According to PBEsol, a neutral iron-on-titanium antisite (site 3 of 3) in ZrTi₃Fe₄ (P4/mmm, #123) (periodic cell with 32 atoms) has a density of states within about 0.4 eV of the Fermi level of 0.542 states/eV per atom, a spin polarisation near the Fermi level of 10.87 %, a net spin moment of the cell of 4.801 μB and a largest spin moment on one atom of 2.872 μB.
According to r2SCAN, a neutral uranium-on-iron antisite (site 1 of 2) in UFe₈Al₄ (C2/m, #12) (26-atom simulation cell, with respect to the elemental phases) (remark: doubtful: it includes the strain energy of another functional's geometry) has a defect formation energy of 1.74 eV.
According to r2SCAN+D3(BJ)-ATM, a neutral helium interstitial in PdRhSe₃ (R-3, #148) (periodic cell with 30 atoms) has a density of states within about 0.4 eV of the Fermi level of 0.503 states/eV per atom.
According to WC, Cd₄Mg₃ZnO₈ (P1, #1) (remark: doubtful: it includes the strain energy of another functional's geometry) has an energy of formation of -1.66 eV/atom.
According to PBEsol+D3(BJ), a (100) slab of BaIn₃Bi (about 7 Å thick, with lead in place of the outermost indium) (remark: doubtful) has a density of states within about 0.2 eV of the Fermi level of 0.532 states/eV per atom.
According to PET-OMAD-S (machine-learned potential), WPd₂Pt₆ (Immm, #71) has an energy of formation of -0.22 eV/atom.
At the PBEsol+D3 level, a neutral phosphorus-on-gallium antisite (next to 3 As and 1 P) in Ga₂Al₅PAs₆ (Cm, #8) (periodic cell with 28 atoms) shows a calculated widest gap near the Fermi level of 0.274 eV and a calculated gap between filled and empty levels of 0.071 eV.
At the r2SCAN+SOC level, a neutral hydrogen interstitial in La₅CSe₄ (I4, #79) (40-atom simulation cell, with respect to the elemental phases) (remark: doubtful: it includes the strain energy of another functional's geometry) shows a defect formation energy of -0.35 eV.
According to HSE06, Cs₂PtHgBr₆ (I4/mmm, #139) has a calculated smallest direct gap of 2.051 eV.
According to mBEEF, LaFeCoB₂ (I-4m2, #119) (remark: doubtful: the average over energy may be far from the value at the Fermi level itself, and can even change the other way) has a density of states within about 0.4 eV of the Fermi level of 0.511 states/eV per atom.
At the r2SCAN+D3(BJ) level, phosphorus incorporated on the sulfur sublattice (site 4 of 5) in Zr₂Sn₂S₅Se₃ (P3m1, #156) (1-in-20 replacement) shows a net spin moment of the cell of 1 μB and a largest spin moment on one atom of 0.389 μB.
According to WC, ZrTaNb₉ (Cm, #8) (remark: doubtful: it includes the strain energy of another functional's geometry) has an energy of mixing from Ta2Nb9 and Zr2Nb9 in the C2/m structure of 6.023 meV/atom.
According to PBEsol, Mg₂Pd₃Sn₂ (R3m, #160) (remark: without LO-TO splitting) has a top optical phonon of 268 cm-1.
According to HSE06, a neutral indium-on-lithium antisite (site 2 of 2) in Li₂In₂SiS₆ (Cc, #9) (periodic cell with 44 atoms) has a mean outward shift of the defect site's first shell of neighbours of 0.291 Å and a largest shift of a host atom of 0.523 Å.
According to r2SCAN, chromium incorporated on the molybdenum sublattice (14-fold site) in Nb₄Mo₃Fe (Pmmm, #47) (1-in-12 replacement) (remark: doubtful) has a net spin moment of the cell of 5.737 μB.
At the SCAN+rVV10 level, Hf₉Se₂S₁₆ (C2/m, #12) (intermediate defect pair) (remark: doubtful: it includes the strain energy of another functional's geometry) shows an interaction energy of the pair (negative for attraction) of -0.012 eV.
According to PBEsol, ScFe₂Pt₉ (P4/mmm, #123) (remark: not the ground state) has an energy of formation of -0.46 eV/atom.
According to vdW-DF3-opt2, phosphorus incorporated on the sulfur sublattice (3-fold site) in a sheet of Pd₃V₂S₈ (12.5% P doping) has a work function of 6.59 eV.
At the r2SCAN level, chlorine incorporated on the oxygen sublattice in Sr₃CaIrO₆ (R-3c, #167) (1-in-24 replacement) shows a net spin moment of the cell of 3 μB and a largest spin moment on one atom of 0.525 μB.
According to PBEsol+D3, Si substituting for P (site 2 of 2) in Ga6P5As (P31m) (1 in 15) (remark: doubtful: it includes the strain energy of another functional's geometry) has a substitution energy of 1.67 eV.
According to r2SCAN, La₂Ni₂O₅ (C2/c, #15) has a volume of 12.6 Å³/atom.
At the PBEsol level, a neutral copper-on-palladium antisite (next to 2 Cu, 8 Pd and 2 Zn) in Pd₆CuZn₂ (Fmmm, #69) (27-atom simulation cell, with respect to the elemental phases) shows a defect formation energy of 0.10 eV.
At the r2SCAN level, rubidium incorporated on the potassium sublattice (14-fold site) in K₃Sb₂ (C2/c, #15) (1-in-18 replacement) shows a density of states within about 0.4 eV of the Fermi level of 0.696 states/eV per atom.
According to HISS, Ir6InAl (P4/mmm) has a density of states within about 0.4 eV of the Fermi level of 0.646 states/eV per atom.